Crystal & Space group & Theory & Result \\
\hline
Cu2O & P21/m & r2SCAN & field gradient Vzz (O) -8.33 ×10²¹ V/m²; field gradient's asymmetry (O) 0.08; quadrupole coupling size (O) 5.16 MHz; highest NQR line (O) 1.55 MHz \\
barium silver tantalum sulfide (BaAgTaS₄) & P2₁/m, monoclinic & r2SCAN+rVV10 & field gradient Vzz (Ag) -9.06 ×10²¹ V/m²; field gradient's asymmetry (Ag) 0.63; field gradient Vzz (Ba) -7.60 ×10²¹ V/m²; field gradient's asymmetry (Ba) 0.45; quadrupole coupling size (Ba) 43.4 MHz; highest NQR line (Ba) 22.4 MHz \\
Zr₃Rh₂PdIn₂Al & Amm2, orthorhombic & r2SCAN & field gradient Vzz (In) 8.96 ×10²¹ V/m²; field gradient's asymmetry (In) 0.47; quadrupole coupling size (In) 167 MHz; highest NQR line (In) 27.4 MHz; field gradient Vzz (Al) 1.01 ×10²¹ V/m²; field gradient's asymmetry (Al) 0.26 \\
CsRbHfBr6 & P-31c & r2SCAN+rVV10 & field gradient Vzz (Br) 15.8 ×10²¹ V/m²; field gradient's asymmetry (Br) 0.12; quadrupole coupling size (Br) 118 MHz; highest NQR line (Br) 59.0 MHz \\